First-principles data

Task: estimate the DFT (PBEsol) result for Cu substituting for Ir in NiIrSi2 (Pmn21) (12.5% Cu).
Answer: electronic DOS in a window of about ±0.4 eV centered on the Fermi energy 0.223 states/eV per atom

Q: What does optB88-vdW give for BaSn₅ (P6/mmm) (remark: doubtful)?
A: The electronic DOS in a window of about ±0.4 eV centered on the Fermi energy is 0.432 states/eV per atom.

Task: estimate the DFT-LDA result for Sc3Au3Ga8 (C2/m).
Answer: electronic DOS in a window of about ±0.4 eV centered on the Fermi energy 0.432 states/eV per atom

Task: estimate the MS2 result for In3NAs2 (P3m1).
Answer: electronic DOS in a window of about ±0.4 eV centered on the Fermi energy 0.125 states/eV per atom

Q: What does vdW-DF-cx give for Ge_Si (5-fold site) in LaIrSi₃ (I4mm) (on 1 of 15 sublattice sites)?
A: The electronic DOS in a window of about ±0.4 eV centered on the Fermi energy is 0.317 states/eV per atom.

Task: estimate the revPBE result for La_Sr in BaSrGa₃Al (P3m1) (on 1 of 4 sublattice sites).
Answer: electronic DOS in a window of about ±0.4 eV centered on the Fermi energy 0.592 states/eV per atom

Q: What does DFT (PBEsol) give for B_N (next to 4 Hf and 2 Zr) in HfZrN (Cmmm) (on 1 of 8 sublattice sites)?
A: The electronic DOS in a window of about ±0.4 eV centered on the Fermi energy is 0.502 states/eV per atom.

Q: What does r2SCAN+rVV10 give for a neutral Te vacancy (next to 3 W) in TaWTe4 (P-6m2) (24-atom cell) (remark: doubtful)?
A: The electronic DOS in a window of about ±0.4 eV centered on the Fermi energy is 0.469 states/eV per atom.